hybrid DFT (HSE06) predicts that a substitutional aluminum impurity at the tin site in tetragonal rutile SnO<sub>2</sub> (neutral, 1 unpaired electron) has a nearest-neighbor Al–O distance of 1.86 Å, a spring constant for stretching between aluminum and the closest oxygen atom of 6.4 eV/Å², a distance from Al to each of its 2nd to 5th closest O neighbours of 1.95 Å, a bond-stretching force constant between aluminum and each of its 2nd to 5th closest oxygen atoms of 2.3 eV/Å², an Al–O distance (6th nearest O atom) of 2.09 Å and a spring constant along the line from aluminum to the 6th closest oxygen atom of -0.7 eV/Å².